First-principles data

Calculations on Pt substituting for Pd in ThCr2Si2-type BaPd2As2 [I4/mmm] (1 in 10) with DFT (PBEsol) yield an electronic density of states near the Fermi level (within about 0.4 eV) of 0.483 states/eV per atom.

Calculations on the neutral Cu vacancy ($\mathrm{V_{Cu}}$) in Cu$_{4}$TiP$_{2}$As$_{2}$ [P4/mmm] (36-atom supercell) with DFT (LDA) yield an electronic density of states near the Fermi level (within about 0.4 eV) of 0.490 states/eV per atom.

Calculations on rutile VO2 [P42/mnm] with DFT (r2SCAN) yield an electronic density of states near the Fermi level (within about 0.4 eV) of 0.465 states/eV per atom, a spin polarization near the Fermi level of 99.50 % and a maximum spin magnetic moment on a single atom of 1.119 μB.

With GFN1-xTB (tight binding), we obtain for Cl replacing S ($\mathrm{Cl_{S}}$) (site 1 of 2) in 3R-niobium disulphide (Cl doping level: 12.5%) an electronic density of states near the Fermi level (within about 0.4 eV) of 0.774 states/eV per atom.

With DFT (r2SCAN), we obtain for hafnium zirconium titanium nitride (HfZr$_{3}$Ti$_{2}$N$_{6}$) [Amm2] an electronic density of states near the Fermi level (within about 0.4 eV) of 0.355 states/eV per atom.

Calculations on zirconium titanium platinum telluride (ZrTiPt$_{2}$Te$_{8}$) [P2/m] with rev-vdW-DF2 yield an electronic density of states near the Fermi level (within about 0.4 eV) of 0.428 states/eV per atom, a Hill shear modulus of 24.35 GPa, a modulus of elasticity (Hill average) of 60.56 GPa and a VRH Poisson's ratio of 0.244.

Calculations on the Sc-Co-Sn compound ScCoSn [Fmmm] with DFT (LDA) yield an electronic density of states near the Fermi level (within about 0.4 eV) of 1.026 states/eV per atom and a maximum spin magnetic moment on a single atom of 0.000 μB.

With DFT (PBEsol), we obtain for cobalt nickel ruthenium silicide (Co$_{2}$NiRuSi$_{8}$) [P4/mmm] an electronic density of states near the Fermi level (within about 0.4 eV) of 0.402 states/eV per atom.

Calculations on HfTaSi [Pnma] with DFT (PBE) yield an electronic density of states near the Fermi level (within about 0.4 eV) of 0.495 states/eV per atom.

Calculations on Ga substituting for Si (6-fold site) in Ir2Si3 [P-3m1] (1 in 18) with DFT (PBE) yield an electronic density of states near the Fermi level (within about 0.4 eV) of 0.213 states/eV per atom.

Calculations on a neutral Cd-on-Mg antisite in Cd4Mg2S3Se3 [P-3m1] (36-atom cell) with DFT (PBE) (remark: doubtful: the average over energy may be far from the value at the Fermi level itself, and can even change the other way) yield an electronic density of states near the Fermi level (within about 0.4 eV) of 0.085 states/eV per atom.

Calculations on the neutral Pb vacancy ($\mathrm{V_{Pb}}$) in PbSiGe$_{2}$ [Pmn2$_{1}$] (32-atom supercell) with r²SCAN+rVV10+SOC yield an electronic density of states near the Fermi level (within about 0.4 eV) of 0.240 states/eV per atom.

Calculations on MoSi$_{4}$C$_{5}$ [P3m1] with GFN1-xTB (tight binding) yield an electronic density of states near the Fermi level (within about 0.4 eV) of 0.216 states/eV per atom.

With DFT (PBE), we obtain for vanadium manganese boride (VMnB$_{4}$) [Pmmm] an electronic density of states near the Fermi level (within about 0.4 eV) of 0.449 states/eV per atom, a spin polarization near the Fermi level of 7.03 % and a maximum spin magnetic moment on a single atom of 1.672 μB.

Calculations on the neutral O vacancy ($\mathrm{V_{O}}$) (site 1 of 4) in rhenium molybdenum oxide (Re$_{3}$MoO$_{12}$) [P4/mmm] (32-atom supercell) with DFT (LDA) yield an electronic density of states near the Fermi level (within about 0.4 eV) of 0.282 states/eV per atom.

Calculations on Sn replacing Si ($\mathrm{Sn_{Si}}$) (site 1 of 3) in Ge$_{4}$Si$_{3}$C [R3m] (on 1 of 12 sublattice sites) with DFT (PBEsol) yield an electronic density of states near the Fermi level (within about 0.4 eV) of 0.117 states/eV per atom.

With LDA (VWN), we obtain for the neutral Se vacancy ($\mathrm{V_{Se}}$) in Na$_{2}$SeO [P4/mmm] (32-atom supercell) (remark: doubtful: the average over energy may be far from the value at the Fermi level itself, and can even change the other way) an electronic density of states near the Fermi level (within about 0.4 eV) of 0.501 states/eV per atom.

With DFT (PBE), we obtain for barium calcium rhenium sulfide (Ba$_{2}$CaReS$_{6}$) [I4/m] (remark: doubtful: the average over energy may be far from the value at the Fermi level itself, and can even change the other way) an electronic density of states near the Fermi level (within about 0.4 eV) of 0.532 states/eV per atom.

Calculations on the neutral Ti vacancy ($\mathrm{V_{Ti}}$) in titanium tantalum niobium carbide (TiTaNb$_{2}$C$_{4}$) [P4mm] (32-atom supercell) with DFT (PBEsol) yield an electronic density of states near the Fermi level (within about 0.4 eV) of 0.293 states/eV per atom.

With DFT (LDA), we obtain for a sheet of Zr3TiTe4P2 an electronic density of states near the Fermi level (within about 0.4 eV) of 0.424 states/eV per atom.

With DFT (r2SCAN), we obtain for titanium tantalum niobium carbide (TiTaNbC$_{3}$) [Pm] an electronic density of states near the Fermi level (within about 0.4 eV) of 0.297 states/eV per atom.

With revTPSS, we obtain for W substituting for Mo (site 1 of 3) in TiMo3CN3 [P3m1] (16.7% W) an electronic density of states near the Fermi level (within about 0.4 eV) of 0.483 states/eV per atom.

With TPSS, we obtain for Ga$_{3}$NPAs [Cm] an electronic density of states near the Fermi level (within about 0.4 eV) of 0.028 states/eV per atom.

With optB88-vdW, we obtain for HfZrGe$_{2}$S$_{8}$ [P422] an electronic density of states near the Fermi level (within about 0.4 eV) of 0.084 states/eV per atom.